Calculated properties

formula, system, theory, remark, 2D stiffness coefficient C11 of a single layer [N/m], 2D stiffness coefficient C12 of a single layer [N/m]
antiparallel bilayer SnS2 sliding from AbC AcB to AbC BaC stacking, "4 GPa out-of-plane compression, bottom-to-top site notation, anions capitalized", r²SCAN+rVV10, not checked against measurements, 81.4, 19.9
R-type 2L-MoS2 in a sliding-induced stacking transition from AbA BcB to AbA CaC, "0.5 GPa out-of-plane compression, bottom-to-top site notation, anions capitalized", LDA, not checked against measurements, 146.7, 33.5
a parallel bilayer of MoSe2 sliding from AbA BcB to AbA CaC stacking, "under a vertical pressure of 1 GPa, sites lettered from the bottom, anions in capitals", r²SCAN+rVV10, not checked against measurements, 121.0, 28.0
antiparallel bilayer HfSe2 sliding from AbC AcB to AbC BaC stacking, "biaxially strained by +4%, stacking written from the bottom layer up, anion sites capitalized", LDA, not checked against measurements, 58.7, 5.7
antiparallel bilayer SnSe2 sliding from AbC AcB to AbC BaC stacking, "biaxially strained by -4%, stacking written from the bottom layer up, anion sites capitalized", LDA, not checked against measurements, 90.9, 29.0
parallel bilayer of WSi2N4 sliding from AbBcBbA BcCaCcB to AbBcBbA CaAbAaC stacking, "site order: bottom to top, uppercase = anion", LDA, not checked against measurements, 579.2, 169.4
an antiparallel bilayer of HfS2 sliding from AbC AcB to AbC BaC stacking, "under a vertical pressure of 8 GPa, sites lettered from the bottom, anions in capitals", LDA, not checked against measurements, 86.6, 15.0